Computed values

At the r²SCAN+U level, CuV5O12 [C2] shows an incompressibility of 72 GPa.